| Formula | Symmetry | Case | Theory | Remark | Distance from Cr to its nearest atom (in the bulk, charge 0) [Å] | Löwdin charge of Cr (in the bulk, charge 0) [e] | Hirshfeld moment of Cr (in the bulk, charge 0) [μB] | Relaxation volume (in the bulk, charge 0) [Å³] |
|---|---|---|---|---|---|---|---|---|
| cubic SiC | F-43m, #216 | Cr_Si at the Si core of the Lomer edge dislocation, Burgers vector 1/2⟨110⟩, line along ⟨110⟩, glide plane (001), core structure: 5/7 ring, one defect per 12.3 Å of line | r²SCAN | the crystal between the cell's cores is strongly sheared | 1.95 | 1.10 | 1.93 | 2.9 |